{"formula": "SiO2 on Si(001)", "case": "Si atom (bonded to 3 Si at 2.34 to 2.40 Å and 1 As at 2.39 Å; bonded to the added As; 1.9 Å into the Si from the interface) at a Si dangling bond (backed by three Si, a model of the Pb1 centre) with As in place of the Si (charge 0; 0.5 Å into the Si from the interface) in a stack", "xc": "PBEsol ΔSCF on HSE06 geometries", "remark": "atoms' shifts narrowly missed their lab check; one small model of the interface; the frozen core made Si's shifts 12% too large in test molecules", "Si 2p binding energy shift with respect to the average in the interior of defect-free silicon [eV]": 0.17, "initial-state contribution to the Si 2p core-level shift relative to the mean line position inside the defect-free Si [eV]": 0.10, "Si 2p XPS shift, screening part (ref. average peak position inside defect-free silicon) [eV]": 0.07}
{"formula": "short-circuited Ir/o-Hf0.5Zr0.5O2/Ir heterostructure (polar Pca2_1 phase, all layers (111)-oriented)", "case": "6 cation planes thick, ordered alloy, fcc Ir strained to fit the film, abrupt single-domain model, polarization counted from cubic fluorite, with 1/2 O added for each outermost cation at its top interface, polarized toward the top interface", "xc": "PBEsol on r2SCAN+rVV10 geometries", "remark": "not checked against measurements; includes any change in the interface's reconstruction", "energy relative to the stoichiometric interface (O2 reference at 0 K, uncorrected) [eV per O added]": -2.08}
{"formula": "diplatinum silicide (Pt2Si)", "sg": "I4/mmm, no. 139", "case": "unsupported 0.61-nm-thick nanosheet with (112) faces, made, 3 atomic layers, 300 K, current along [1-10]", "xc": "r²SCAN", "remark": "not checked against measurements", "G_ball/W (ΔE_F = -0.2 eV) [G₀/nm]": 2.44, "G_ball/W (ΔE_F = -0.1 eV) [G₀/nm]": 2.47, "G_ball/W (ΔE_F = +0.1 eV) [G₀/nm]": 2.59, "G_ball/W (ΔE_F = +0.2 eV) [G₀/nm]": 3.05}
{"formula": "zirconium at the coincidence-lattice interface of iridium (111) with the (0001) face of β-phase Si3N4", "case": "one solute atom per 1.60 nm², matched at 25:3 surface cells, rotated by 30°, Si3N4 strained by 3.2% and 3.2%", "xc": "RPBE", "remark": "the same calculation in r2SCAN missed its lab check; an idealized interface, with no sites tried inside the Si3N4; the fracture surfaces are metastable", "Rice-Wang embrittlement energy per solute atom, signed negative for embrittlers and positive for cohesion enhancers, solute ending up on the Ir fracture surface [eV]": 0.91}
{"formula": "2H-MoS2 (P63/mmc) substitutionally doped with oxygen to 7.7×10²⁰ cm⁻³ (2.08% of the sulfur sites)", "case": "bulk layered crystal, periodic array of neutral dopants, at the undoped r2SCAN+rVV10 lattice, no spin-orbit coupling", "xc": "HSE06 on r2SCAN+rVV10 geometries", "remark": "not checked against measurements", "host-band free-carrier count per dopant": 0.00, "calculated band gap E_g of the undoped host [eV]": 1.489}
{"formula": "ZrO2 (orthorhombic, Pca21, polar) with 1.56% of the anions replaced by N and 1.56% by H", "case": "stress-free, Zr32O62NH cell, uniform polarization reversal with the polar and spacer layers swapping roles", "xc": "HSE06 on r2SCAN+rVV10 geometries", "remark": "not checked against measurements", "ΔE_sw (switching barrier) [meV per formula unit]": 47.1}
{"formula": "decomposition of RuH(PF3)2* to RuH(PF3)* + PF3* on Si-covered Ru/Si-terminated RuSi(110) (CsCl structure type) at 12.3 Si/nm²", "case": "0.97 nm² cell", "xc": "RPBE//rev-vdW-DF2", "remark": "this method puts whole depositions too far uphill; the surface itself rearranges", "energy of reaction with all species adsorbed separately [eV]": 0.46}
{"formula": "rutile tin(IV) oxide", "sg": "P4_2/mnm, no. 136", "case": "missing oxygen atom paired with substitutional gallium on the tin site (VO–GaSn), charge +2, spin 1/2, about Cs symmetry, nucleus: Sn with 6 O at 2.02 to 2.20 Å, 2.2 Å from the atom with the most spin", "xc": "r2SCAN on HSE06 geometries", "integrated spin magnetization in the atom's Voronoi volume [electrons]": -0.007}
{"formula": "bare MgO(100)", "case": "one impact of a neutral 35 eV Ar atom, incident along the normal, aimed at a point 0.1 Å from the highest Mg atom, on a line that passes 0.10 Å from Mg at the top and 0.09 Å from O 2.1 Å below the top, slab at 0 K, depths below the host's highest atom, negative above it", "xc": "r2SCAN molecular dynamics", "remark": "the total energy wasn't well conserved; one trajectory, not a mean", "kinetic energy of the target slab 1 fs into the simulation [eV]": 0.00, "kinetic energy of the target slab 6 fs into the simulation [eV]": 0.00, "kinetic energy of the target slab 11 fs into the simulation [eV]": 0.00, "kinetic energy of the target slab 16 fs into the simulation [eV]": 0.01, "kinetic energy of the target slab 21.3 fs into the simulation [eV]": 1.28, "kinetic energy of the target slab 23.7 fs into the simulation [eV]": 7.51}
{"formula": "CH3OH(ads) → CH2OH(ads) + H(ads) on Rh(211) at a CO precoverage of 9.4 nm⁻²", "case": "1.07 nm² cell", "xc": "harmonic transition-state theory on rev-vdW-DF2", "remark": "this method missed its lab check on clean surfaces' barriers; the barrier may be far too high, as the path may not begin at the reactant's lowest pose", "log10 k_fwd (s⁻¹) at 200 °C": 4.7, "log10 k_fwd (s⁻¹) at 300 °C": 6.2, "log10 k_fwd (s⁻¹) at 400 °C": 7.2, "log10(k_rev/s⁻¹) at 300 °C, per site at unit coverages": 11.7}
{"formula": "aqueous conversion of [Hf(C2O4)3(H2O)2]²⁻ (square antiprismatic, singlet, ligand bound by 6 carboxyl O) to [Hf(C2O4)3(H2O)]²⁻ (capped octahedral, singlet, ligand bound by 6 carboxyl O)", "case": "balanced by liquid water; ligand, in any protonation state: oxalate", "xc": "ωB97M-V/SMD//B3LYP-D4 with no outer waters", "remark": "not checked against measurements", "Gibbs energy change under standard-state conditions at 25 °C [kJ mol⁻¹]": 11.5}
{"formula": "4H-carborundum", "sg": "P6_3mc, no. 186", "case": "substitutional phosphorus on the carbon site paired with substitutional magnesium on the silicon site (PC–MgSi), on the quasi-cubic site of C and the quasi-cubic site of Si, net spin 1 μB at charge 0 and 0 μB at charge -1", "xc": "DD-r2SCAN", "remark": "such values missed their lab check", "relaxation energy in charge state 0, from the equilibrium geometry of charge state -1 [eV]": 0.38, "Huang-Rhys parameter for charge state 0, from the relaxed geometry of charge state -1": 6.0, "ħω_eff, charge state q = 0, along the 0/-1 configuration coordinate [meV]": 57, "relaxation energy in charge state -1, from the equilibrium geometry of charge state 0 [eV]": 0.44, "Huang-Rhys parameter for charge state -1, from the relaxed geometry of charge state 0": 6.4, "ħω_eff, charge state q = -1, along the 0/-1 configuration coordinate [meV]": 62}
{"formula": "niobium trialuminide (NbAl3)", "sg": "I4/mmm, no. 139", "case": "vacancy-mediated migration of silicon, on Al's site, paired with a vacancy of Al", "xc": "PBEsol on r2SCAN geometries", "remark": "not checked against measurements", "solute–vacancy binding energy (positive = attractive) [eV]": 0.30}
{"formula": "Si(001) with an overlayer of Si4O5N2", "case": "N atom (bonded to 3 Si at 1.71 to 1.93 Å; 4.2 Å from the defect's centre; 4.1 Å into the amorphous Si4O5N2 from the other interface) at a Si dangling bond (backed by two N and one O) with added O (charge -1; 2.7 Å into the amorphous Si4O5N2 from the interface) in a stack", "xc": "PBEsol ΔSCF on HSE06 geometries", "remark": "atoms' shifts narrowly missed their lab check; one small model of the interface", "N 1s chemical shift relative to the same atom in the absence of the defect [eV]": -1.51, "N 1s initial-state shift referenced to the same atom without the defect [eV]": -1.30, "final-state relaxation contribution to the N 1s BE shift vs. the same atom with no defect [eV]": -0.21}
{"formula": "amorphous oxide with a metal composition of In:Ga:Zn = 5:1:6", "case": "In atom (neighbours O at 2.10, 2.15, 2.27, 2.29 and 2.38 Å; H at 2.02 Å; nearest metal In at 3.31 Å; 2.02 Å from the defect) at an O vacancy holding one H (charge 0; as H on metal; the missing O was bonded to 2 In and 2 Zn; nearest metals In at 1.6 Å, In at 2.1 Å, Zn at 2.3 Å, Zn at 3.1 Å and Zn at 3.5 Å)", "xc": "LAK on r2SCAN geometries", "remark": "not checked against measurements; a learned potential made the glass; it may ionize in a larger cell; the isotropic part lacks core polarization; this form is never the stable one in HSE06", "A_iso(¹¹⁵In) [MHz]": 32.4, "principal hyperfine parameter A_ii of ¹¹⁵In (smallest in magnitude) [MHz]": 26.7, "principal value of A(¹¹⁵In) with the second-largest magnitude [MHz]": 27.8, "¹¹⁵In hyperfine coupling tensor principal component (largest in magnitude) [MHz]": 42.7}
{"formula": "I-terminated Si(100)-(2×1), one I per dimer atom", "case": "etch step (*Si)2(*SiI)SiI + I(g) → Si-I-Si, with the radical bridging the two atoms whose bond has parted (I• breaking the Si-Si back bond), 1.18 nm² cell", "xc": "r2SCAN+rVV10", "remark": "this method missed its lab check on barriers; a higher saddle may lie on the way; a lower path may exist; includes the strain of a crowded layer; its electronic state is in doubt; semilocal DFT tends to lower or remove radicals' barriers; the saddle may be that of another motion; without the halogen atom's spin-orbit coupling", "energy of the TS referenced to the separated reactants [eV]": 0.99}
{"formula": "pair of parallel-oriented MoSi2N4 septuple layers stacked AbBcBbA BcCaCcB from bottom to top", "case": "at -4% biaxial strain, sites lettered from the bottom, anions in capitals", "xc": "r2SCAN+rVV10", "remark": "not checked against measurements", "VBM at K relative to the vacuum level above [eV]": -5.933, "share of the VBM partial charge density in layer 1 from the bottom [%]": 100, "share of the VBM partial charge density in layer 2 from the bottom [%]": 0.00, "conduction band minimum at K relative to the top vacuum level [eV]": -3.088, "layer-resolved CBM weight (layer 1, numbered bottom to top) [%]": 0.00, "layer-resolved CBM weight (layer 2, numbered bottom to top) [%]": 100}
{"formula": "gaseous MnCp(CO)(NCMe)", "case": "name: (acetonitrile)(carbonyl)(cyclopentadienyl)manganese", "xc": "ωB97M-V//ωB97X-D3(BJ)", "remark": "the singlet is spin-contaminated, so the true gap is probably about twice this; a ground state's spin is unsure", "electronic energy of the singlet state with respect to the triplet state [eV]": 0.38}
{"formula": "amorphous In-Zn oxide (In:Zn = 1:2)", "case": "O atom (bonded to 3 In; 2.98 Å from the defect) at an O vacancy holding two H (charge +2; as one H on metal and a hydroxyl; the missing O was bonded to 2 In and 2 Zn; nearest metals Zn at 1.9 Å, In at 2.4 Å, Zn at 2.7 Å, In at 2.7 Å and Zn at 3.1 Å)", "xc": "LAK on r2SCAN geometries", "remark": "such values missed their lab check; a learned potential made the glass", "¹⁷O C_Q [MHz]": 4.27}
{"formula": "TaF5(a) → TaF4(a) + F(a) on Al-terminated Al3Ta(110) predosed to a coverage of 17.2 H atoms/nm²", "case": "1.4 nm² cell", "xc": "rev-vdW-DF2", "remark": "this method missed its lab check on clean surfaces' barriers; the surface itself rearranges; the search may have missed a lower arrangement of the layer; may include a further rebuilding of the surface; any barrier to entering the layer is left out", "transition-state energy relative to the gas-phase reactant [eV]": -0.71}
{"formula": "migration of titanium in the plane of the coincidence interface between Rh(111) and the N-terminated (111) face of TiN", "case": "matched at 16:13 surface cells, rotated by 13.9°, TiN strained by -0.4% and -0.4%", "xc": "RPBE", "remark": "the same calculation in r2SCAN missed its lab check; an idealized interface", "segregation energy, E_seg, with respect to the most stable bulk site in Rh (negative for attraction) [eV]": -1.20}
{"formula": "dissociation of adsorbed N2H4 into NH2NH* and H* on Ru(10-15) carrying 0.6 p-cymene per nm²", "case": "1.69 nm² cell, cymene: p-cymene", "xc": "harmonic transition-state theory on rev-vdW-DF2", "remark": "this method missed its lab check on clean surfaces' barriers; the search may have missed a lower arrangement of the layer; any barrier to entering the layer is left out", "log10 of the reactive sticking coefficient at 300 °C, neglecting site blocking by the layer": 0.0}
{"formula": "amorphous In-Ga-Zn oxide (In:Ga:Zn = 1:2:1)", "case": "O atom (bonded to 3 Ga; 2.76 Å from the defect) at interstitial H (charge -1; as a hydroxyl; nearest metals Ga at 2.4 Å, Ga at 2.4 Å, In at 2.8 Å, Ga at 2.9 Å and Ga at 3.0 Å)", "xc": "HSE06 on r2SCAN geometries", "remark": "such values missed their lab check; a learned potential made the glass; it may ionize in a larger cell; metals trap two of the electrons, and in HSE06 such forms are almost never as stable as charge +1; includes a lasting rearrangement of the glass; the sign means little, as η is near 1", "¹⁷O C_Q [MHz]": 5.66}
{"formula": "Si on Ga's site with added H near the interface of Al2O3 on GaN(0001)", "case": "0.9 Å into the GaN from interface 1, the Ga face, (0001), of GaN against Al2O3", "xc": "r²SCAN", "remark": "one site in one model; shallow levels aren't counted; the passivant doesn't stay bonded at the defect", "equilibrium charge state with E_F = E_VBM of GaN [e]": 2, "stable charge state for the Fermi level at the GaN conduction band minimum [e]": 0.00}
{"formula": "amorphous indium-gallium oxide (1:2 In:Ga)", "case": "O atom (neighbours Ga at 1.93 Å (which has 5 O), Ga at 2.04 Å (5 O), In at 2.28 Å (6 O), In at 2.32 Å (6 O)), defect-free, quenched sample 4", "xc": "r²SCAN", "remark": "not checked against measurements; a learned potential made the glass", "initial-state O 1s core-level binding energy shift relative to the O average in the defect-free film [eV]": 0.60}
{"formula": "gaseous Cu(nacnac)(PF3)", "case": "name: (N,N'-dimethyl-2,4-pentanediiminato)(trifluorophosphine)copper", "xc": "ωB97X-D3(BJ)", "zero-point energy E_ZP [eV]": 5.604}
{"formula": "Pt adatom on freestanding pristine 1H-WSe2 monolayer, biaxially stretched by 4%", "xc": "r2SCAN+rVV10", "remark": "not checked against measurements; the top is a crossing of two electronic states; assumes that the spin changes freely", "out-of-plane migration barrier through the layer, starting at the deepest site [eV]": 1.16}
{"formula": "LaAlO3 glass", "case": "reaction La-O + HBr → La-Br + H-O of one molecule with one La-O bond, at one 2.67 Å bond picked as typical, with the attacked La bonded to 7 O, and the leaving O to 1 Al and 3 La at angles of 100°, 102° and 103° to the bond", "xc": "r2SCAN on r2SCAN+rVV10 geometries", "remark": "the same calculation in r2SCAN+rVV10 missed its lab check on reaction energies; a learned potential made the glass; other bonds change too; the search is unsure in glasses with a metal; the molecule falls apart with no barrier; includes a lasting rearrangement of the glass", "energy change on reaction, starting from the free gas and the gas-free glass (negative when favoured) [eV]": 0.67}
{"formula": "interstitial O near the interfaces of the HfO2/SiO2 stack on Si(110)", "case": "4.1 Å into the amorphous HfO2 from interface 3, the second interface of SiO2 with HfO2, bonded to 2 Hf + 1 O at charge 0, bonded to 3 Hf at charge -2", "xc": "HSE", "remark": "one site in one model; one charge is only metastable; the defect moves or rebonds away from this site; its depth differs with its charge; this method missed its lab check; includes rebonding", "mass-weighted structural difference between the equilibrium geometries in charge states 0 and -2 [amu^½ Å]": 18.5}
{"formula": "amorphous oxide with a metal composition of In:Ga:Zn = 1:4:1", "case": "Ga atom (bonded to 4 O; to 5 O without the defect; 2.50 Å from the defect) at interstitial H (charge -1; as a hydroxyl; nearest metals Ga at 2.5 Å, Ga at 2.5 Å, Ga at 2.7 Å, Ga at 2.9 Å and Zn at 2.9 Å)", "xc": "HSE06 on r2SCAN geometries", "remark": "such values missed their lab check; a learned potential made the glass; metals trap two of the electrons, and in HSE06 such forms are almost never as stable as charge +1; includes a lasting rearrangement of the glass", "⁷¹Ga quadrupolar coupling constant C_Q [MHz]": -22.4}
{"formula": "m-Hf0.5Zr0.5O2 (-111) slab in vacuum (P21/c, 6 cation layers)", "case": "Hf and Zr in alternate planes, with 2 H2O taken up on each face, doped with 1 La for Hf and 1 interstitial H per 44 Å² cell, dopants in the outermost cation layer at the face with the higher vacuum level before doping", "xc": "PBEsol on r2SCAN+rVV10 geometries", "remark": "not checked against measurements; sensitive to the arrangement of H", "Δ(ΔE_vac) on doping (higher minus lower vacuum-level face of the undoped film) [eV]": -0.20}
{"formula": "HfZrO4", "sg": "Pc", "case": "La on Hf's site next to a vacancy of O, polar orthorhombic phase, Hf and Zr in alternate (001) planes, charge -1, on the O site with 2 Hf at 2.04 to 2.13 Å and 1 Zr at 2.17 Å, atom: O with 2 Zr at 2.10 to 2.24 Å, 1 Hf at 2.15 Å and 1 La at 2.47 Å, 2.5 Å from the defect", "xc": "r²SCAN", "remark": "the vacancy's electrons may be shared out unevenly", "ground-state Bader charge of O [e]": -1.34, "shift in the QTAIM atomic charge of O from its value in the defect-free crystal [e]": 0.00}